Calculated properties

## reaction Sc(acac)3* → Sc(acac)2* + acac* on Al/Sc-terminated Al3Sc(111) precovered with 2.5 CH3CH(CH2)CH3 per nm², 2.03 nm² cell, acac: acetylacetonate
optB88-vdW//rev-vdW-DF2 results
remark: the same calculation in rev-vdW-DF2 missed its lab check on clean surfaces' barriers; the layer rearranges into a higher form than its reference, and a lower one may exist; no saddle, and the path may rise further
energy barrier of the proposed pathway from the adsorbed reactant: 1.91 eV
E_max(proposed path) − E(gas-phase reactant): -0.93 eV

## the reaction AlH(hfac)* → Al(hfac)* + H* on Ir(111), hfac: hexafluoroacetylacetonate
optB88-vdW//rev-vdW-DF2 results
remark: the same calculation in rev-vdW-DF2 missed its lab check; a bond is so stretched that an adsorbate may be little more than its pieces; no saddle was found on the path
energy barrier of the proposed pathway from the adsorbed reactant: 0.15 eV